DFT results

CsRbSnBrCl₃I₂ (C2) | HSE06 (remark: doubtful: the cell and its end members may not have kept one structure) | energy of mixing from Cs2SnBrCl3I2 and Rb2SnBrCl3I2 in the Fmm2 structure: -1.574 meV/atom